rhodium thermal ALD on Rh(111), metal precursor dicarbonyl(cyclopentadienyl)rhodium(I), co-reactant HCOOH, doses: 10 Pa for 2 s then 100 Pa for 10 s, with 5 s purges
functional: a mean-field microkinetic model on rev-vdW-DF2 (worse than guessing on published processes)
remark: this model missed its lab check; the model has no sink for the precursor's carbon, so any that stays limits growth; no growth of Rh, with solid C favoured; that may be false, as this functional puts deposition too far uphill
net growth per cycle (GPC) of Rh at 200 °C: 0.00 atoms/nm²
net growth per cycle (GPC) of Rh at 300 °C: 0.00 atoms/nm²
net growth per cycle (GPC) of Rh at 400 °C: 0.00 atoms/nm²